With LDA on r2SCAN+rVV10 geometries, we obtain for a free-standing (001) slab of tetragonal (P42/nmc) HfO₂ with 6 cation layers (indexed on a 3.6 × 3.6 × 5.2 Å cell, with 2 H2O taken up on each face per 25 Å² cell) (remark: not checked against measurements; the film left that phase as it relaxed, and what it became depends on the search) a surface excess energy per unit area relative to the parent crystal and gaseous H₂O at 0 K, averaged over both sides of -0.786 J m⁻² and an E_form from bulk monoclinic P21/c and free molecular H₂O at 0 K of -93.2 meV per cation. With PBEsol on r2SCAN+rVV10 geometries, we obtain for a vacuum-separated ZrO₂ (011) slab containing 8 cation planes and constructed from the non-centrosymmetric orthorhombic structure (space group Pca2_1) (polar axis c, with 2 × (O replaced by 2 F) on each face per 38 Å² cell) (remark: not checked against measurements; includes the effect of the field from its faces' net charge; it may have no barrier to the lower form; only metastable) an excess energy normalised to surface area, averaged over both sides, taking the crystal and free HF and H₂O at 0 K as zero of -0.288 J m⁻² and a relative energy (references: monoclinic P21/c bulk, free HF and free H₂O, 0 K) of -32.9 meV per cation.